First-principles data

* CoPt2Si6 (I4/mmm): AM05 density of states within about 0.2 eV of the Fermi level 0.162 states/eV per atom
* RuCoSi4 (R-3m, no. 166), at 5 GPa: PBEsol (remark: doubtful: the average over energy may be far from the value at the Fermi level itself, and can even change the other way) density of states within about 0.2 eV of the Fermi level 0.347 states/eV per atom
* boron nitride (BN) (P-6m2, no. 187): optB88-vdW density of states within about 0.2 eV of the Fermi level 0.227 states/eV per atom, mean Fermi velocity 8.520 10⁵ m/s, energy relative to the P63/mmc structure 2566 meV/atom
* half-Heusler LuPtBi (F-43m): PBE density of states within about 0.2 eV of the Fermi level 0.077 states/eV per atom
* FeNi (Pm-3m, no. 221): LDA (VWN) density of states within about 0.2 eV of the Fermi level 1.716 states/eV per atom, mean Fermi velocity 2.469 10⁵ m/s, spin polarisation near the Fermi level -79.10 %, largest spin moment on one atom 2.757 μB; vs experiment: Fe0.5Ni0.5 (alloy, Fm-3m): ordered moment = 2.6 μB (for Fe, neutron diffraction and magnetometry)
* Ti2MnFe (P4/mmm, no. 123), +2.25% biaxial strain in the (001) plane, other dimensions held: r2SCAN (remark: doubtful) density of states within about 0.2 eV of the Fermi level 0.798 states/eV per atom, mean Fermi velocity 3.427 10⁵ m/s, spin polarisation near the Fermi level -49.07 %, largest spin moment on one atom 1.911 μB
* MgCdTe2 (P4/mmm), -1% uniaxial strain along [001]: LDA density of states within about 0.2 eV of the Fermi level 0.273 states/eV per atom, mean Fermi velocity 4.781 10⁵ m/s, energy relative to the unstrained cell 0.688 meV/atom, uniaxial stress, positive in tension -0.913 GPa
* AlW3Mo4 (P2, no. 3), +1.2% shear strain between [010] and [100]: r2SCAN density of states within about 0.2 eV of the Fermi level 0.512 states/eV per atom, energy relative to the unstrained cell 0.787 meV/atom, shear stress 1.343 GPa
* Sn5Si3 (P3m1), at 2 GPa: PBE density of states within about 0.2 eV of the Fermi level 0.480 states/eV per atom
* LaNiCdSi (Cmmm): PW91 density of states within about 0.2 eV of the Fermi level 0.718 states/eV per atom
* MgCu4Sn (F-43m, no. 216): LDA density of states within about 0.2 eV of the Fermi level 0.150 states/eV per atom
* NiAs-type molybdenum mononitride (P63/mmc, no. 194): LDA density of states within about 0.2 eV of the Fermi level 0.465 states/eV per atom, mean Fermi velocity 6.969 10⁵ m/s
* TlGaAlSb3 (P3m1): r²SCAN+D3(BJ) (remark: doubtful) density of states within about 0.2 eV of the Fermi level 0.018 states/eV per atom
* Si5C3 (Cm, no. 8), +1.5% shear strain between [001] and [010]: optB88-vdW density of states within about 0.2 eV of the Fermi level 0.100 states/eV per atom, energy relative to the unstrained cell 1.134 meV/atom, shear stress 1.935 GPa
* HfSi4C3Ge2 (R3m, no. 160): r2SCAN density of states within about 0.2 eV of the Fermi level 0.226 states/eV per atom
* BaSrRu2O6 (Amm2, no. 38), +0.5% uniaxial strain along [001]: vdW-DF-cx density of states within about 0.2 eV of the Fermi level 0.667 states/eV per atom, energy relative to the unstrained cell 0.181 meV/atom, uniaxial stress, positive in tension 0.792 GPa
* PtOTe (P3m1, no. 156): LAK density of states within about 0.2 eV of the Fermi level 0.063 states/eV per atom
* ZrSnTe4, 2D form: r2SCAN density of states within about 0.2 eV of the Fermi level 0.293 states/eV per atom
* Co2SiGe (P4/mmm), +2% uniaxial strain along [110]: LDA density of states within about 0.2 eV of the Fermi level 0.861 states/eV per atom, mean Fermi velocity 3.041 10⁵ m/s, spin polarisation near the Fermi level -33.20 %, largest spin moment on one atom 0.398 μB, energy relative to the unstrained cell -1.605 meV/atom, uniaxial stress, positive in tension -1.099 GPa
* NiAs-type BiPt: PBEsol density of states within about 0.2 eV of the Fermi level 0.462 states/eV per atom
* titanium (Ti) (I4/mmm, no. 139): PBE density of states within about 0.2 eV of the Fermi level 2.030 states/eV per atom, mean Fermi velocity 3.036 10⁵ m/s
* Fe4Co3Pd (Cmmm): WC density of states within about 0.2 eV of the Fermi level 0.996 states/eV per atom, spin polarisation near the Fermi level -70.02 %, largest spin moment on one atom 2.831 μB
* PdIr3Si2 (P-3m1, no. 164), at 3 GPa: PBEsol density of states within about 0.2 eV of the Fermi level 0.614 states/eV per atom
* NbMoO4 (Cmmm, no. 65): LDA density of states within about 0.2 eV of the Fermi level 0.574 states/eV per atom